Calculated properties

formula  symmetry  system  theory  remark  result
ordered Ag₃P₀.₅As₀.₅  No. 123  -  DFT (LDA)  -  density of states within about 0.2 eV of the Fermi energy 0.328 states/eV per atom
GeSSe  P3m1  -  DFT (LDA)  -  density of states within about 0.2 eV of the Fermi energy 0.209 states/eV per atom; Hill shear modulus 21.63 GPa; Young's modulus (Voigt–Reuss–Hill average) 55.56 GPa; elastic constant C11 133.8 GPa; elastic constant C12 60.67 GPa; elastic constant C13 18.03 GPa
NiSbTe₄  No. 10  -  DFT-PBEsol  -  density of states within about 0.2 eV of the Fermi energy 0.587 states/eV per atom
Nb2CoCu  P4/mmm  -  DFT-PBE  -  density of states within about 0.2 eV of the Fermi energy 0.739 states/eV per atom; mean magnitude of the group velocity on the Fermi surface 3.608 10⁵ m/s; spin polarisation of the electronic states near the Fermi level 7.41 %; largest on-site spin moment 1.360 Bohr magnetons
α-Ti  P63/mmc  -  DFT (LDA)  -  density of states within about 0.2 eV of the Fermi energy 1.043 states/eV per atom
CaMgNb₂P₄  No. 123  using the CaMgTi₂P₄ cell parameters  WC  doubtful  density of states within about 0.2 eV of the Fermi energy 0.356 states/eV per atom
FeB-type YPt  Pnma  -  DFT-r2SCAN  -  density of states within about 0.2 eV of the Fermi energy 0.575 states/eV per atom
MoZrN₂  No. 187  -  DFT-PBEsol  -  density of states within about 0.2 eV of the Fermi energy 0.561 states/eV per atom; mean magnitude of the group velocity on the Fermi surface 2.711 10⁵ m/s
B2 ZrRh  -  -  DFT (LDA)  -  density of states within about 0.2 eV of the Fermi energy 0.927 states/eV per atom; mean magnitude of the group velocity on the Fermi surface 5.619 10⁵ m/s
ordered Ta₀.₅Nb₀.₅P  No. 25  biaxial ε∥ = -3%, (001) plane  DFT-PBE  doubtful  density of states within about 0.2 eV of the Fermi energy 0.127 states/eV per atom
Co₂Ni₂SiGe₃  No. 6  biaxial ε∥ = +0.8%, (001) plane  DFT-PBEsol  -  density of states within about 0.2 eV of the Fermi energy 0.373 states/eV per atom; strain energy per atom 1.319 meV atom⁻¹; average in-plane normal stress (+ tensile, − compressive) 2.233 GPa
L10 TiGa  -  +1.2% uniaxial strain parallel to [001]  DFT-r2SCAN  -  density of states within about 0.2 eV of the Fermi energy 0.610 states/eV per atom; mean magnitude of the group velocity on the Fermi surface 4.730 10⁵ m/s; strain energy per atom 0.795 meV atom⁻¹; axial stress under uniaxial loading (tensile positive) 1.744 GPa
TiTaC₂  No. 166  using the HfTaC₂ cell parameters  DFT-r2SCAN  -  density of states within about 0.2 eV of the Fermi energy 0.313 states/eV per atom; mean magnitude of the group velocity on the Fermi surface 6.624 10⁵ m/s
Ni₄AuCuSn₂  No. 166  -  DFT-r2SCAN  -  density of states within about 0.2 eV of the Fermi energy 0.510 states/eV per atom
purple plague  No. 225  using the AuIn₂ cell parameters  DFT-PBE  -  density of states within about 0.2 eV of the Fermi energy 0.428 states/eV per atom; mean magnitude of the group velocity on the Fermi surface 9.281 10⁵ m/s
Ta₄WC₅  No. 166  ε_biax = +1.5% in the (0001) plane, all other strains zero  DFT-PBE  -  density of states within about 0.2 eV of the Fermi energy 0.365 states/eV per atom; strain energy per atom 11.35 meV atom⁻¹; average in-plane normal stress (+ tensile, − compressive) 10.80 GPa
Ta₆CN₂  No. 12  -  DFT-r2SCAN  -  density of states within about 0.2 eV of the Fermi energy 0.402 states/eV per atom
W2CoCu  P4/mmm  -  DFT-PBE  -  density of states within about 0.2 eV of the Fermi energy 0.864 states/eV per atom; mean magnitude of the group velocity on the Fermi surface 3.619 10⁵ m/s
Ba₂RuNbO₆  No. 47  -  DFT-r2SCAN  doubtful  density of states within about 0.2 eV of the Fermi energy 0.193 states/eV per atom; spin polarisation of the electronic states near the Fermi level -71.73 %; largest on-site spin moment 0.921 Bohr magnetons
nickel disilicide  No. 225  at p = 4.5 GPa  DFT-PBEsol  -  density of states within about 0.2 eV of the Fermi energy 0.290 states/eV per atom; mean magnitude of the group velocity on the Fermi surface 6.453 10⁵ m/s
CoNiSi₄  No. 123  -1.5% uniaxial strain parallel to [001]  AM05  -  density of states within about 0.2 eV of the Fermi energy 0.172 states/eV per atom; strain energy per atom 1.530 meV atom⁻¹; axial stress under uniaxial loading (tensile positive) -2.475 GPa
simple cubic arsenic  -  -  DFT-PBE  doubtful  density of states within about 0.2 eV of the Fermi energy 0.422 states/eV per atom
Nb₄CN₃  No. 6  -  DFT-PBE  -  density of states within about 0.2 eV of the Fermi energy 0.452 states/eV per atom
WMo₂CrN₄  No. 156  -  DFT-PBE  doubtful  density of states within about 0.2 eV of the Fermi energy 0.492 states/eV per atom
HfSiTe  -  sheet, +0.5% biaxial strain in its plane  DFT-r2SCAN  doubtful  density of states within about 0.2 eV of the Fermi energy 0.283 states/eV per atom
VAsCl  -  two-dimensional (2D) nanosheet  DFT-PBE  doubtful  density of states within about 0.2 eV of the Fermi energy 0.483 states/eV per atom; spin polarisation of the electronic states near the Fermi level -47.29 %
HfTaSi₂  No. 65  -  DFT-PBEsol  doubtful  density of states within about 0.2 eV of the Fermi energy 0.496 states/eV per atom
TiNbCu₄  No. 216  -  DFT (LDA)  -  density of states within about 0.2 eV of the Fermi energy 1.659 states/eV per atom
Sb₂GaP₂As  No. 156  using the In₂GaP₂As cell parameters  DFT-PBEsol  -  density of states within about 0.2 eV of the Fermi energy 0.487 states/eV per atom
MoReS₂Se₂  -  two-dimensional (2D) nanosheet  DFT-PBEsol  -  density of states within about 0.2 eV of the Fermi energy 0.474 states/eV per atom
GdRuNiSi₂  No. 119  +2.25% uniaxial strain parallel to [001]  DFT-PBE  -  density of states within about 0.2 eV of the Fermi energy 0.490 states/eV per atom; spin polarisation of the electronic states near the Fermi level 0.25 %; largest on-site spin moment 6.802 Bohr magnetons; strain energy per atom 4.149 meV atom⁻¹; axial stress under uniaxial loading (tensile positive) 3.676 GPa
SnCdTe₂  No. 166  -  DFT (LDA)  -  density of states within about 0.2 eV of the Fermi energy 0.289 states/eV per atom; mean magnitude of the group velocity on the Fermi surface 6.837 10⁵ m/s